First-principles data

formula & space group & case & theory & density of states within about 0.2 eV of the Fermi level [states/eV per atom] & mean Fermi velocity [10⁵ m/s] \\
\hline
IrAgCuAl & F-43m & on the lattice of IrPdCuAl & r2SCAN+rVV10 & 0.323 & 8.036 \\